{"formula": "cobalt segregated at the Ru(0001)∥TiN(001) coincidence interface", "case": "most stable site, one solute atom per 1.01 nm², matched at 16:11 surface cells, rotated by 4.3°, TiN strained by 3.1% and -0.2%", "xc": "r2SCAN", "remark": "an idealized interface, with no sites tried inside the TiN", "solute-to-nearest-Ti distance for the Co solute [Å]": 2.36, "solute-to-nearest-Ru distance for the Co solute [Å]": 2.43, "solute-to-nearest-N distance for the Co solute [Å]": 3.23, "atoms-in-molecules (AIM) charge of the Co solute atom [e]": -0.14, "Hirshfeld magnetic moment of the Co solute [μB]": 1.17, "atomic volume of the Co solute (Voronoi) [Å³]": 12.6}